Calculated properties

Formula; Space group; Theory; Result
SrCr2F6; C2/m; r2SCAN+U; formation energy -3.16 eV/atom
NaHgPS4; I-4; r2SCAN+rVV10; volume 26.1 Å³/atom
HfSn2F8; C2/m; r2SCAN+rVV10 shifted to the HSE06 gap; "refractive index at 589 nm (at 31° from c) 1.68; refractive index at 589 nm (along b) 1.71; refractive index at 589 nm (at 15° from a) 1.76"
Na2CaZrSe4; P2/m; r2SCAN+SOC; "valence spin splitting 0.00 meV; valence spin splitting coefficient α 0.00 eV Å; conduction spin splitting 0.00 meV; conduction spin splitting coefficient α 0.00 eV Å"
K2Co(H2P2O7)2·2H2O; P-1; r2SCAN+U shifted to the HSE06 gap; "refractive index at 589 nm (at 43° from a) 1.51; refractive index at 589 nm (at 50° from b) 1.53; refractive index at 589 nm (at 26° from c) 1.56"
Nb6PtIn; Pm-3; r2SCAN; volume 17.9 Å³/atom
Na4Zr2TiO4(CO3)4; C2/c; HSE06; computed band gap 5.02 eV
LaPtSb; P6_3/mmc; r2SCAN+rVV10; "mean Bader basin volume (La) 21.8 Å³; mean Bader basin volume (Pt) 26.7 Å³; mean Bader basin volume (Sb) 26.9 Å³"
ZnGa2O4; Imma; GW (G0W0@r2SCAN); "computed least direct gap 3.95 eV; quasiparticle weight at valence top 0.78; quasiparticle weight at conduction bottom 0.84; computed band gap with spin-orbit coupling 3.95 eV; computed least direct gap with spin-orbit coupling 3.95 eV"
Na3IBr6; P2_1/c; r2SCAN+rVV10; "nearest neighbours (I–Br) 2.69 Å; nearest neighbours (Na–Br) 2.89 Å"
Y3RhPt2AlSn2; Amm2; r2SCAN; "colour CIELAB (L*) 75; colour CIELAB (a*) 0.00; colour CIELAB (b*) 0.00; colour CIELAB (C*) 0.00"
CsNaLiAs; P2_1/m; r2SCAN+rVV10; electron effective mass 0.21 m_e
sarcopside Fe3(PO4)2; P21/c; r2SCAN+U; "nearest neighbours (P–O) 1.53 Å; nearest neighbours (Fe–O) 2.04 Å"
AgGa(SO4)2; C2/m; r2SCAN; "electrons per atom (filled shells, S 3p) 1.2; band centre from the valence band top (filled shells, S 3p) -7.36 eV; electrons per atom (filled shells, O 2p) 4.8; band centre from the valence band top (filled shells, O 2p) -4.13 eV"
La2Y3Ru2; C2/m; r2SCAN; "mean Bader basin volume (La) 29.2 Å³; mean Bader basin volume (Y) 23.2 Å³; mean Bader basin volume (Ru) 34.2 Å³"
Ti3SiN; Cmcm; r2SCAN; "unscreened plasma energy of free electrons 3.41 eV; least unscreened plasma energy over polarisations 2.18 eV; lowest plasmon 16.94 eV; plasmonic quality −ε1/ε2 at 633 nm 0.02; sunlight absorbed by an opaque piece 45 %; daylight through a 10 nm film 28 %"
Mg3Ga2Al2; Immm; r2SCAN; states at the Fermi level 0.33 per eV per atom
AgBiCl4; C2/c; r2SCAN shifted to the HSE06 gap+SOC; "refractive index at 589 nm (nearly perpendicular to the ab plane) 2.14; refractive index at 589 nm (at 9° from a) 2.21; refractive index at 589 nm (along b) 2.28"
Zr2AlC MAX phase; P63/mmc; r2SCAN; "mean Bader basin volume (Zr) 14.5 Å³; mean Bader basin volume (Al) 26.1 Å³; mean Bader basin volume (C) 14.5 Å³"
KGe2Se4; Cm; r2SCAN+rVV10 shifted to the HSE06 gap; "refractive index at long wavelengths 2.47; electronic permittivity 6.09; refractive index at 589 nm 2.69; birefringence at long wavelengths 0.110; birefringence at 589 nm 0.159; onset of direct absorption at 1 per μm 2.58 eV"
SrMgRhSn2; P4/nmm; r2SCAN; "reflectance (450 nm) 46 %; reflectance (550 nm) 54 %; reflectance (633 nm) 48 %; reflectance (650 nm) 48 %"
La3NiAu; C2/m; r2SCAN; "electrons per atom (filled shells, Au 5d) 9.5; band centre from the Fermi level (filled shells, Au 5d) -4.91 eV"
Li4AgCl5; P3m1; r2SCAN; "energy above hull 16 meV/atom; cohesive energy 3.34 eV/atom; density 2.40 g/cm³"
Ba2AlIr3O12; R-3m; r2SCAN; states at the Fermi level 0.11 per eV per atom